DFT results

- attack by H3PO4(aq) on the SiON model cluster Si(OSiH3)2(NH2)-OSiH3 with rupture of the Si–O bond, microsolvated by 3 extra waters, 1 mol/L etchant, associative route: r2SCAN-D4/SMD//B3LYP-D4 (remark: this method missed its lab check) Gibbs free energy of the third intermediate (adduct) relative to the separated reactants at 25 °C 14.2 kJ/mol, ΔG_IM4 relative to the sum of the isolated reactants (adduct, T = 25 °C) 14.9 kJ/mol, ΔG‡ of TS4 (Si–O bond scission) measured from the separated reactants at 25 °C 26.4 kJ/mol, G(product complex) − G(separated reactants) at 25 °C -7.4 kJ/mol
- the aqueous cleavage of the Si-N bond of Si(NH2)3-NHBH2 (a cluster model of SiBN) by HF2⁻, 3 further explicit waters, etchant at 1 mol/L, associative path: PBE0-D3(BJ)/SMD//B3LYP-D4 (remark: this method missed its lab check) G(product complex) − G(separated reactants) at 25 °C -46.8 kJ/mol
- cubic AlP, Mo at the Al position (Mo_Al), atoms exchanged with reservoirs of the pure elements: r2SCAN with HSE06 band edges (remark: not checked against measurements) formation energy (EF = Eg/2) 2.66 eV, stable charge state q at midgap EF 1 e
- an O vacancy holding one H in amorphous In-Ga-Zn oxide (In:Ga:Zn = 5:1:6), charge 0, with H bonded to Zn at 1.73 Å, In at 2.06 Å, and 2.51 Å from the nearest O: r²SCAN (remark: a learned potential made the glass) Bader charge of H -0.48 e
- cubic W [Im-3m], randomly located carbon interstitial defects (C_i), 12.0 defects per 100 lattice sites, static lattice, directionally averaged: PBEsol + Kubo-Greenwood (remark: not checked against measurements; spin-orbit coupling, which is left out, would probably raise it) residual resistivity ρ0 62.7 μΩ cm, specific residual resistivity of the defects ρ0/c 5.2 μΩ cm per % of sites
- chain-C6 adsorbed on Si-terminated IrSi(011) (axes b < a < c), chain-C6: a chain of bare carbon atoms: rev-vdW-DF2 (remark: this method missed its lab check) reaction energy of formation from gaseous CH4 and gaseous H2 11.98 eV
- melt-quenched amorphous InGaZnO4 (quench rate 3 K/ps), O atom (bonded to 1 In, 1 Ga and 1 Zn; to 1 In, 1 Ga and 2 Zn without the defect; 1.93 Å from the defect) at interstitial H (charge -1; as a hydroxyl; nearest metals Ga at 2.4 Å, Ga at 2.5 Å, Zn at 2.5 Å, Ga at 2.6 Å and In at 2.7 Å): r²SCAN (remark: not checked against measurements; a learned potential made the glass; metals trap two of the electrons, and in HSE06 such forms are almost never as stable as charge +1; includes a lasting rearrangement of the glass; without the cell's charged background, about 0.2 eV higher per unit of positive charge; with the core hole its sign may differ) initial-state oxygen 1s core-electron binding energy minus its mean value in the film without defects 0.14 eV, initial-state ΔBE(O 1s) vs. the same atom without the defect -0.02 eV
- bare Rh(111), surface Rh atom (bonded to 9 Rh, and to N of the adsorbate; 0.1 Å above the adsorbate-free surface's top heavy atom; one of 3 alike) beside the adsorbed product of the step N2H4 → NHNH2* + H* (N2H4 dissociates at a bond to H), coverage 1.01 per nm²: r2SCAN on r2SCAN+rVV10 geometries (remark: the product may have lower forms) Bader atomic charge q(Rh) in the electronic ground state 0.11 e, atoms-in-molecules (AIM) charge on Rh with the core vacancy present and its charge counted -0.01 e
- sinoite (Si2N2O), P at the Si position (P_Si), charge-state-specific ground-state geometry: HSE06 (remark: not checked against measurements) relaxation volume for q = -1, EF at the VBM 6.5 Å3, charge-state -1 relaxation volume, Fermi level pinned to the conduction band edge -2.8 Å3, strain derivative of the defect formation energy, dE_f/dε, for biaxial tension in the (001) plane, q = -1, EF at the VBM -138 meV/%, strain derivative of the defect formation energy under uniaxial tension along [100], charge state -1, Fermi level at the VBM -21 meV/%
- (101)-oriented α-cristobalite SiO2 with a single-silanol surface concentration of 4.9 × 10¹⁴ cm⁻², Hf atom (in Cl2Hf; bonded to 2 Cl, and to 2 O of the surface) of the adsorbed product of the step O-H* + O-HfCl3* → (O)2HfCl2* + HCl (earlier: HfCl4 binds at O-H and loses Cl as HCl), coverage = 0.61/nm2: PBEsol ΔSCF on r2SCAN+rVV10 geometries (remark: not checked against measurements; the product may have lower forms; less sure for a transition metal in a compound) Hf 4f7/2 binding energy shift relative to Hf bonded to 4 Cl in gas-phase HfCl4 -0.98 eV
- amorphous In-Zn mixed oxide with a molar In-to-Zn ratio of 1:1, O atom (bonded to 3 In and 1 Zn at 2.00 to 2.25 Å), defect-free, melt-quenched sample 2: HSE06 on r2SCAN geometries (remark: such values missed their lab check; a learned potential made the glass) ¹⁷O NMR quadrupolar coupling parameter C_Q 2.52 MHz
- amorphous In-Ga oxide (In:Ga = 1:1), Ga atom (bonded to 4 O; 2.65 Å from the defect) at an O vacancy (charge 0; the missing O was bonded to 1 In and 3 Ga; nearest metals In at 1.5 Å, Ga at 1.6 Å, Ga at 2.7 Å, Ga at 2.7 Å and Ga at 3.1 Å): r²SCAN (remark: not checked against measurements; a learned potential made the glass; includes a lasting rearrangement of the glass; with the core hole its sign may differ) initial-state gallium 1s core-electron binding energy minus its mean value in the film without defects 0.45 eV, initial-state ΔBE(Ga 1s) vs. the same atom without the defect 0.34 eV
- wurtzite AlN co-doped with B (4.17% of cation sites) and Y (4.17% of cation sites), zero stress, one Al44B2Y2N48 special quasirandom structure (SQS), single-domain: PBEsol (remark: the same calculation in r2SCAN+rVV10 missed its lab check) d33 piezoelectric coefficient 6.7 pm/V, d31 piezoelectric coefficient -2.8 pm/V, d15 piezoelectric coefficient -3.5 pm/V, piezoelectric strain coefficient d33,f of a laterally clamped film, along c 4.80 pm/V
- scission of surface-bound SiH2CH3 into surface-bound CH3 and SiH2 on Mo(110): harmonic transition-state theory on RPBE//rev-vdW-DF2 log10 of the forward rate constant in s⁻¹ at 200 °C -1.7, log10 of the forward rate constant in s⁻¹ at 300 °C 0.7, log10 of the forward rate constant in s⁻¹ at 400 °C 2.3, log10 of the site-normalized backward rate constant in s⁻¹ at unit coverages, 300 °C 2.8
- V_O in a-In-Ga-Zn-O (In:Ga:Zn = 1:1:2), 162-atom cell, configuration 4, Fermi energy at the conduction band edge, ½O2 reference: r²SCAN (remark: a learned potential made the glass; not checked against measurements) formation energy at the most stable site in charge state +2 2.31 eV, formation energy at the most stable site in charge state 0 2.50 eV
- F-loss channel forming GeH2F⁻ in DEA to gaseous GeH2F2: CCSD(T)//ωB97X-D3(BJ) (remark: not checked against measurements) thermochemical threshold at 0 K 3.58 eV
- adsorbed Al(N(CH3)2)2[MeC(NMe)2] on the aluminum/iridium-terminated (110) surface of IrAl, Me-amd: N,N'-dimethylacetamidinate: rev-vdW-DF2 (remark: this method missed its lab check on binding energies) harmonic-oscillator adsorption free energy at 10 Pa, 200 °C -0.88 eV, harmonic-oscillator adsorption free energy at 10 Pa, 300 °C -0.48 eV, harmonic-oscillator adsorption free energy at 10 Pa, 400 °C -0.08 eV
- Ga(NO3)(H2O)5²⁺ (aq), octahedral, singlet, ligand bound by 1 O; ligand, in any protonation state: nitrate: B3LYP-D4/C-PCM with no outer waters O–H distance for the bond involving the most positive hydrogen atom 0.974 angstrom, zero-point energy 376.4 kJ/mol, CN_Ga 6
- W/o-Hf0.5Zr0.5O2/W stack in short circuit ((001)-oriented Pca2_1 film, (110)-oriented metal), 8 cation planes thick, ordered alloy, bcc W strained to fit the film, abrupt single-domain model, polarization counted from cubic fluorite, with 1/6 O removed for each outermost cation at its top interface, polarized away from the top interface: PBEsol on r2SCAN+rVV10 geometries (remark: not checked against measurements) change in conduction band offset at the top electrode relative to the stoichiometric interface -0.05 eV
- amorphous In-Ga-Zn oxide (In:Ga:Zn = 1:1:4), O atom (bonded to 1 In and 3 Zn; 3.79 Å from the defect) at interstitial H (charge -1; as a hydroxyl; nearest metals Zn at 2.2 Å, Zn at 2.7 Å, In at 2.7 Å, Zn at 2.7 Å and Zn at 2.8 Å): LAK on r2SCAN geometries (remark: such values missed their lab check; a learned potential made the glass; it may ionize in a larger cell; metals trap two of the electrons, and in HSE06 such forms are almost never as stable as charge +1; the sign means little, as η is near 1) ¹⁷O NMR quadrupolar coupling parameter C_Q -1.71 MHz
- amorphous In-Zn mixed oxide with a molar In-to-Zn ratio of 1:3, O atom (neighbours Zn at 1.92 Å (which has 4 O), In at 2.09 Å (6 O), In at 2.15 Å (5 O)), defect-free, melt-quenched sample 1, broadened by 1 eV, energy scale aligned to the experimental peak of ZnO: r2SCAN with half a core hole (remark: not checked against measurements; a learned potential made the glass) O K-edge XANES peak height (absolute cross section, peak 1 of 3) 0.87 Mb, σ_peak (O K-edge, 2nd of 3 peaks) 0.81 Mb, O K-edge XANES peak cross-section (peak 3 of 3) 1.04 Mb
- gaseous PtF2⁺, quartet, cation of: platinum difluoride: ωB97X-D3(BJ) Hirshfeld charge on Pt 1.12 e, charge on each fluorine atom by Hirshfeld partitioning -0.06 e, Hirshfeld spin population on the Pt atom 2.17, unpaired spin population on each fluorine from Hirshfeld analysis 0.41
- interstitial H near the a-SiO2/a-InGaZnO4 interface in structure model 2, d = 3.1 Å from interface 1 into a-InGaZnO4, bonding: 1 O (q = +1), 1 Zn (q = -1), EF = VBM of a-InGaZnO4, reference: molecular H2: HSE06 (remark: one site in one model; its depth differs with its charge; not checked against measurements) E_form(q = -1) 3.88 eV
- bond scission of adsorbed CF3C(O)CC(O)CF2O that gives CF2C(O)CC(CF3)O* and O* on copper (111): harmonic transition-state theory on optB88-vdW//rev-vdW-DF2 (remark: the same calculation in rev-vdW-DF2 missed its lab check on barriers) log10 of the forward rate constant in s⁻¹ at 200 °C -1.6, log10 of the forward rate constant in s⁻¹ at 300 °C 1.0, log10 of the forward rate constant in s⁻¹ at 400 °C 2.8, log10 of the site-normalized backward rate constant in s⁻¹ at unit coverages, 300 °C 10.7